First-principles data

At the PBEsol on rescaled RPBE geometries level, the bound vacancy–sulfur pair in Co in Fm-3m, no. 225 (FM, S coordinated by 12 Co) (remark: not checked against measurements; it has a very soft mode at the vacancy, so its vibrations are rough) shows a vacancy trapping energy of interstitial sulfur (ZPE from RPBE, positive if trapping is favorable) of 3.36 eV.

At the DFT-r2SCAN level, S bound to the Ti vacancy in Ti5Si3 in P6_3/mcm, no. 193 (lowest in energy of the symmetry-distinct Ti sites, S–Ti coordination number 5) (remark: not checked against measurements; includes the vacancy's move to another kind of site; a site further from the vacancy may bind it more) shows a ZPE-uncorrected E_bind(S_i–vacancy) with attraction taken as positive of -0.51 eV and a binding energy E_b between the vacancy and the S interstitial (zero-point vibrations included, positive if binding is favourable) of -0.51 eV.